Calculated properties

hexagonal MnFeGe, +3% uniaxial deformation along [1-100]
functional: PBEsol+DMFT
largest screened d-shell local moment in the paramagnetic phase: 3.100 μ_B
max. d-shell μ_inst: 3.353 μ_B

Fe2Mn (space group P-3m1)
functional: DFT-PBEsol
element-resolved orbital moment for the most magnetic element: 0.044 μ_B

Sc2CrCo3 (space group R-3m)
functional: DFT-PBEsol
lowest ω_opt(Γ) (< 0 if imaginary): 152.6 1/cm

VRh3 (space group Pm-3m), +2.4% biaxial strain in the (111) plane, other dimensions held
functional: TM
calculated band-gap energy: 0.00 eV

Mn2Zr2CSi2 (space group I4/mmm)
functional: DFT-r2SCAN
net magnetic moment μ: 0.88 μB per atom

Ho2NdNiAl11 (space group Imm2)
functional: DFT-PBE
ΔH_f: -0.33 eV atom⁻¹

CrMnAs2 (space group Pmn2_1), +1% biaxial (100) strain at constant perpendicular cell length
functional: DFT-r2SCAN
net magnetic moment μ: 1.13 μB per atom

MgSn2Bi2 (space group R-3m)
functional: DFT-r2SCAN
ΔH_f: 0.01 eV atom⁻¹

C5H3I2N (space group Fmm2), at 2 GPa
functional: rVV10
harmonic average of the effective mass of holes over crystal directions: 0.798 m_0

Ag3InSnBi (space group R3)
functional: DFT (LDA)
remark: doubtful
D(E) averaged from about 0.2 eV below to about 0.2 eV above E_F: 0.311 states/eV per atom

C8H6N2S6 (space group P2_1/c), at 0.5 GPa
functional: HSE06+D3
calculated minimum direct band gap: 1.372 eV

Ba2MnNiAs2N (space group P1), 120° spiral magnetic order
functional: DFT-r2SCAN
D(E) averaged from about 0.4 eV below to about 0.4 eV above E_F: 0.380 states/eV per atom
largest atomic spin magnetic moment: 2.663 μ_B

Mg2Ni2Al (space group Immm), sheared by +4.5% between the [001] and [100] axes
functional: DFT-PBEsol
calculated band-gap energy: 0.00 eV

CaAgTeCl (space group R-3m)
functional: r²SCAN+D3(BJ)
conduction-band effective mass: 0.30 m_0

Li7Au2 (space group P-31m)
functional: vdW-DF-cx
D(E) averaged from about 0.2 eV below to about 0.2 eV above E_F: 0.329 states/eV per atom

ZnNi5 (space group Cmmm)
functional: DFT-HSE06
D(E) averaged from about 0.2 eV below to about 0.2 eV above E_F: 0.338 states/eV per atom
spin polarisation in the vicinity of the Fermi level: -43.16 %
largest atomic spin magnetic moment: 0.790 μ_B

Y2Si2O7 (space group Fd-3m)
functional: BLYP
harmonic average of the effective mass of holes over crystal directions: 1.562 m_0

C14H16Cl2N2O6 (space group P-1), +2.4% biaxial (100) strain at constant perpendicular cell length
functional: rVV10
calculated minimum direct band gap: 1.399 eV

Mo4ReS9Te (space group Cm), -1.6% biaxial strain in the (001) plane
functional: rVV10
average volume per atom: 19.1 Å³ per atom

Ge2S3H2 (space group R-3), under biaxial strain of +0.75% in the (0001) plane
functional: BEEF-vdW
calculated band-gap energy: 2.59 eV

Ag2CdPbSSe3 (space group Amm2)
functional: DFT-PBEsol
average volume per atom: 27.1 Å³ per atom

ScAgCr2O8 (space group I-4m2)
functional: MACE-MPA-0 (machine-learned potential)
G_Hill: 15.76 GPa
Young's modulus E in the Hill approximation: 44.61 GPa
single-crystal elastic constant C11: 110.5 GPa
single-crystal elastic constant C12: 52.50 GPa
single-crystal elastic constant C13: 78.94 GPa
single-crystal elastic constant C33: 208.1 GPa

Mo2Br7Cl (space group Cm)
functional: TASK
net magnetic moment μ: 0.20 μB per atom

Fe5Sn2Si (space group Cmmm), +3% uniaxial deformation along [010], cell otherwise fixed
functional: DFT-PBEsol
remark: not the ground state
net magnetic moment μ: 0.22 μB per atom

Sb2Te3 (space group R-3c)
functional: DFT-r2SCAN
lattice parameter a: 7.679 Å
c lattice constant: 21.29 Å
density: 5.739 g/cm³
mean nearest-neighbour (NN) spacing: 3.023 Å
experiment: Sb2Te3 (tetradymite, R-3m): density 6.44 g/cm³

Hf2TaSi2Ge (space group Cmmm)
functional: optB88-vdW
remark: doubtful: it includes the strain energy of another functional's geometry
ΔH_f: -0.30 eV atom⁻¹

MnO (space group R-3m), -3.6% biaxial strain in the (0001) plane
functional: DFT-r2SCAN
net magnetic moment μ: 0.00 μB per atom

Y2AsSb (space group P-3m1)
functional: DFT-r2SCAN
D(E) averaged from about 0.4 eV below to about 0.4 eV above E_F: 0.143 states/eV per atom
total energy with respect to the P63/mmc-ordered phase: 36.28 meV per atom

ordered ZrSe1.2Te0.8 (space group P-3m1), under biaxial strain of +1% in the (0001) plane
functional: DFT-HSE06
calculated band-gap energy: 0.00 eV

Ba2Hg2AsSbF2 (space group P4mm)
functional: PET-MAD-S 1.6 (machine-learned potential)
average volume per atom: 24.9 Å³ per atom

Ti4CoCu8Al3 (space group P4/mmm), at 12 GPa
functional: DFT-PBEsol
net magnetic moment μ: 0.18 μB per atom

NaAgTa2N4 (space group C2), C2 atomic arrangement
functional: PET-OMAD-S (machine-learned potential)
ΔH_f: -0.71 eV atom⁻¹